| Compound | Symmetry | System | Functional | Remark | Result |
|---|---|---|---|---|---|
| HfTiTa2Si8 | Pm, No. 6 | -3.6% (001) biaxial strain, out-of-plane dimension fixed | PET-OMAD-S (machine-learned potential) | - | strain energy per atom 51.18 meV per atom; average in-plane stress (tensile positive) -16.98 GPa |
| Ti3Ta3Al2C4 | P-3m1, No. 164 | +2.4% biaxial strain parallel to (0001) | MACE-MPA-0 (machine-learned potential) | - | strain energy per atom 18.56 meV per atom; average in-plane stress (tensile positive) 9.168 GPa |
| hexagonal La2O3 | P-3m1, No. 164 | +2.25% [1-100]/[11-20] shear strain | PET-OMAD-S (machine-learned potential) | - | strain energy per atom 3.328 meV per atom; shearing stress (τ) 2.857 GPa |
| tausonite (SrTiO3) | - | uniaxial strain ∥ [111]: +0.5% | PBE | doubtful: it includes the strain energy of another functional's geometry | strain energy per atom -1.896 meV per atom |
| SnCdSSe | - | 2D form, biaxially strained in plane by +0.8% | PET-OMat-S (machine-learned potential) | - | strain energy per atom 0.429 meV per atom; mean in-plane 2D stress (positive = tensile) 0.175 N/m |
| rock-salt PbTe | Fm-3m, No. 225 | uniaxial strain ∥ [001]: +2.4% | LDA | - | strain energy per atom 7.248 meV per atom; σ_uniaxial (tensile > 0) 2.839 GPa |
| TaSF2 | P4/mmm, No. 123 | -1% biaxial strain parallel to (001) | PET-MAD-S 1.6 (machine-learned potential) | - | strain energy per atom 3.378 meV per atom; average in-plane stress (tensile positive) -2.881 GPa |
| WTiO4 | C2/m | -1.5% biaxial strain in the (001) plane, other dimensions held | PBE | - | strain energy per atom 8.003 meV per atom; average in-plane stress (tensile positive) -7.013 GPa |